Compound & Space group & Theory & Result \\
\hline
Ti$_2$PN & P6$_3$/mmc, No. 194 & r2SCAN+rVV10 & formation energy per atom -1.56 eV atom⁻¹ \\
nickel niobium oxide (Ni$_3$NbO$_6$) & P$\bar{1}$, No. 2 & r2SCAN+U & formation energy per atom -1.79 eV atom⁻¹ \\
monoclinic As₂TeSeS(010) & P2₁/c & r2SCAN+rVV10 & IP 5.48 eV \\
chromium manganese aluminum silicide (CrMnAlSi$_3$) & Amm2, No. 38 & r²SCAN & mean atomic volume 11.7 Å3/atom \\
lithium copper manganese oxide (Li$_3$CuMn$_8$O$_{16}$) & Pmm2, No. 25 & r2SCAN+U & compression modulus 139 GPa \\
tungsten germanide (W$_6$Ge) & P4/nmm, No. 129 & r²SCAN & volumetric mass density 17.32 g cm⁻³; ΔE vs. competing phases 92 meV/atom; atomisation energy per atom 7.29 eV atom⁻¹; electronic density of states at the Fermi level N(E$_F$) 0.43 per eV per atom \\
TaW & Fd-3m & r²SCAN & formation energy per atom -0.07 eV atom⁻¹ \\
intermetallic HfRu$_5$Cu$_2$ & P1, No. 1 & r²SCAN & volumetric mass density 12.12 g cm⁻³; ΔE vs. competing phases 75 meV/atom; atomisation energy per atom 5.85 eV atom⁻¹; electronic density of states at the Fermi level N(E$_F$) 0.58 per eV per atom \\